Simulation summary

CuScTe₂ (P4̄2₁m) / r2SCAN+rVV10 / mean electron effective mass: 0.76 electron masses